Simulation summary

SCAN+rVV10 gives monoclinic Cs3K3H4F2 (C2, no. 5) (remark: doubtful: the cell and its end members may not have kept one structure) an energy of mixing from K3H2F and Cs3H2F in the Immm structure of 24.68 meV/atom.